DFT results

Task: estimate the DFT (PBEsol) result for YSc2N3 (P-3m1).
Answer: V/N 12.2 Å^3/atom

Q: What does PBE+U give for Eu1 Ge3 Ni2 (I4/mmm, No. 139)?
A: The net magnetic moment μ is 1.20 μB per atom.

Task: estimate the PW91 result for Ge1 Hf1 O4 (Cmmm, No. 65).
Answer: direction-averaged hole mass m$_h$ (harmonic mean) 1.591 m0

Q: What does DFT (PBEsol) give for a 2D sheet of Mo1 S4 W1?
A: The EA is 4.03 eV.

Q: What does Tersoff (force field) give for Ge1 Si7 (Cm, No. 8) (input geometry with Cm symmetry)?
A: The V/N is 20.3 Å^3/atom.

Q: What does PBE+D3(BJ) give for ZrSnSe4 (P-3m1) (+1% biaxial strain in the (0001) plane)?
A: The total energy per atom referenced to zero strain is 1.761 meV per atom and the average in-plane normal stress (+ tensile, − compressive) is 1.251 GPa.

Q: What does DFT (PBEsol) give for Li3La (Pm-3m)?
A: The E$_{form}$ is 0.31 eV atom⁻¹.

Task: estimate the PBE0 result for Al3 Ga1 P2 Sb2 (P$\bar{4}$m2, No. 115) (+1% (001) biaxial strain).
Answer: computed smallest valence-to-conduction band gap at the same k-point 2.166 eV